formula	functional	remark	distance from the Mn atom to its nearest neighbour, Se (charge +1) [Å]	Bader charge of the Mn atom (charge +1) [e]	distance from the H atom to its nearest neighbour, Se (charge +1) [Å]	height of the H atom above the sheet's outer atomic plane (charge +1) [Å]	Bader charge of the H atom (charge +1) [e]	distance from the Mn atom to its nearest neighbour, Se (charge 0) [Å]
Mn_W + H adatom pair in a suspended 2H-WSe2 monolayer	DFT-HSE06	the same atoms are lower as another defect; such sites, shapes and spins missed their lab check	2.42	0.98	1.48	1.18	-0.06	2.42